| compound | space group | system | functional | remark | electron affinity [eV] | experiment |
|---|---|---|---|---|---|---|
| Ag2Al2S3Te(001) | #5 | terminated by S over Al, from the bulk band edges | r2SCAN | - | 4.17 | - |
| GaHo3O6(010) | #36 | terminated by 2 O over O, from the bulk band edges | r2SCAN | 4f levels left out | 2.80 | - |
| Cr4GaNiS8(110) | #216 | terminated by S (out of CrS2) over CrS (out of CrS2), NiGaCr2S4 and CrS2, from the bulk band edges | HSE06 | - | 4.60 | - |
| lead sulphide(111) | #63 | terminated by PbS over PbS, from the bulk band edges | r2SCAN+rVV10 | - | 3.67 | PbS (Fm-3m): electron affinity = 4.6 eV (300 K) |